DFT results

HSE06 hybrid DFT run on vanadium digermanide (space group Pnma, orthorhombic) finished: volume per atom = 15.0 Å3/atom
MACE-MPA-0 (machine-learned potential) run on Al3 Ca3 O14 Sn2 V1 (space group P321, trigonal) finished: min. optical phonon freq. at Γ (imag. as negative) = -76.49 cm^-1